First-principles data

Within DFT (PBEsol), AlPt2Si [P21/m] is found to have a crystal density of 12.17 g/cm3, a mean distance to the closest neighbouring atom of 2.447 angstrom, a lattice constant a of 5.512 angstrom, a b lattice parameter of 3.592 angstrom, a cell length c of 6.134 angstrom and a conventional-cell β of 90.48 °.

Within DFT-LDA, AuSb2 [Fm-3m] is found to have a density of electronic states g(E) within roughly 0.2 eV on either side of the Fermi level of 0.318 states/eV per atom and a mean Fermi velocity ⟨vF⟩ of 11.35 10⁵ m/s.